First-principles data

* LaPtSi3 (I4mm): DFT-PBEsol net spin moment 0.00 μ_B/atom
* BeSO₄ (#218): HSE06, on the structure from r2SCAN+rVV10 HSE06 electronic dielectric constant 2.04
* Y₂In₄O₉ (#165): DFT (r2SCAN) ρ_calc 6.49 g/cm^3, E_coh 5.37 eV per atom
* K₂Cd₂SnP (#129): DFT-PBEsol resistivity of a square wire of width 8 nm at 300 K 43.5 μΩ-cm
* M'-LuTaO₄, temperature: 300: Boltzmann equation in r2SCAN average κ_L (r2SCAN, 300 K) 4.8 W/m-K, smallest eigenvalue of the κ_L tensor at 300 K (r2SCAN-BTE) 2.93 W/m-K, lattice thermal conductivity anisotropy ratio κ_max/κ_min at 300 K (BTE, r2SCAN) 2.09, mean relative phonon linewidth at 300 K (BTE, r2SCAN) 2.3 %, fraction of the phonon thermal conductivity carried by interband tunneling at 300 K (r2SCAN BTE) 7 %
* ZrCuSn (#186): DFT (r2SCAN) volume per atom 18.8 A^3/atom
* Tl₃(BH₄)Br₂ (#21): G0W0@r2SCAN (with r2SCAN's spin-orbit coupling added) calculated smallest direct gap from G0W0 with spin-orbit coupling 3.55 eV, calculated ΔE_g (direct minus fundamental, SOC-corrected G0W0) 0.57 eV
* Tl₂TeO₃ (#147): r2SCAN+rVV10 calculated lowest direct bandgap 2.44 eV